First-principles data

B2CMg (space group Amm2, orthorhombic), spin-orbit: if heavy
functional: r2SCAN
r2SCAN electron-phonon resistivity at room temperature in the lowest-resistivity direction, including any SOC correction: 14.65 μΩ·cm
r2SCAN electrical resistivity anisotropy ratio (max/min, including any SOC correction): 1.10
ρph(77 K) from Ziman's formula (r2SCAN, with any SOC correction): 0.42 μΩ·cm
phonon-limited (1/ρ)(dρ/dT) at room temperature: 0.624 % per K
r2SCAN Drude scattering time τ of electrons at room temperature, including any SOC correction: 28.2 fs
Drude plasma energy at the r2SCAN level, with any correction for the spin-orbit interaction: 3.35 eV

Ga2Nb3Tc4 (space group I4/mmm, tetragonal), spin-orbit: if heavy
functional: r2SCAN
r2SCAN electron-phonon resistivity at room temperature in the lowest-resistivity direction, including any SOC correction: 12.16 μΩ·cm
r2SCAN electrical resistivity anisotropy ratio (max/min, including any SOC correction): 3.66
ρph(77 K) from Ziman's formula (r2SCAN, with any SOC correction): 1.92 μΩ·cm
phonon-limited TCR at room temperature (r2SCAN, including any SOC correction): 0.376 % per K
r2SCAN Drude scattering time τ of electrons at room temperature, including any SOC correction: 19.7 fs
Drude plasma energy at the r2SCAN level, with any correction for the spin-orbit interaction: 3.94 eV

CS2Sc3 (space group P-3m1, trigonal), spin-orbit: if heavy
functional: r2SCAN
r2SCAN electron-phonon resistivity at room temperature in the lowest-resistivity direction, including any SOC correction: 21.55 μΩ·cm
r2SCAN electrical resistivity anisotropy ratio (max/min, including any SOC correction): 1.12
ρph(77 K) from Ziman's formula (r2SCAN, with any SOC correction): 2.03 μΩ·cm
phonon-limited TCR at room temperature (r2SCAN, including any SOC correction): 0.409 % per K
r2SCAN Drude scattering time τ of electrons at room temperature, including any SOC correction: 12.2 fs
r2SCAN plasma frequency: 4.24 eV

CuNiP4 (space group P2/m, monoclinic), spin-orbit: if heavy
functional: r2SCAN
r2SCAN electron-phonon resistivity at room temperature in the lowest-resistivity direction, including any SOC correction: 10.74 μΩ·cm
r2SCAN electrical resistivity anisotropy ratio (max/min, including any SOC correction): 1.41
phonon-limited electrical resistivity at 77 K from the Ziman formula: 1.26 μΩ·cm
phonon-limited TCR at room temperature (r2SCAN, including any SOC correction): 0.405 % per K
r2SCAN Drude scattering time τ of electrons at room temperature, including any SOC correction: 18.7 fs
Drude plasma energy at the r2SCAN level, with any correction for the spin-orbit interaction: 4.61 eV

Sc2ZnB6 (space group Cmmm)
functional: r2SCAN
r2SCAN electron-phonon resistivity at room temperature in the lowest-resistivity direction, including any SOC correction: 7.74 μΩ·cm

NPV3 (space group Cmcm, orthorhombic), spin-orbit: if heavy
functional: r2SCAN
r2SCAN electron-phonon resistivity at room temperature in the lowest-resistivity direction, including any SOC correction: 52.24 μΩ·cm
r2SCAN electrical resistivity anisotropy ratio (max/min, including any SOC correction): 1.81
ρph(77 K) from Ziman's formula (r2SCAN, with any SOC correction): 7.63 μΩ·cm
phonon-limited TCR at room temperature (r2SCAN, including any SOC correction): 0.394 % per K
r2SCAN Drude scattering time τ of electrons at room temperature, including any SOC correction: 5.7 fs
Drude plasma energy at the r2SCAN level, with any correction for the spin-orbit interaction: 3.64 eV

B2C2Y (space group I4/mcm, tetragonal)
functional: r2SCAN
r2SCAN electron-phonon resistivity at room temperature in the lowest-resistivity direction, including any SOC correction: 16.89 μΩ·cm

Zr2B3 (space group Cmcm), spin-orbit: if heavy
functional: r2SCAN
r2SCAN electron-phonon resistivity at room temperature in the lowest-resistivity direction, including any SOC correction: 13.62 μΩ·cm
r2SCAN electrical resistivity anisotropy ratio (max/min, including any SOC correction): 2.10
ρph(77 K) from Ziman's formula (r2SCAN, with any SOC correction): 1.54 μΩ·cm
phonon-limited (1/ρ)(dρ/dT) at room temperature: 0.451 % per K
r2SCAN Drude scattering time τ of electrons at room temperature, including any SOC correction: 14.4 fs
Drude plasma energy at the r2SCAN level, with any correction for the spin-orbit interaction: 4.09 eV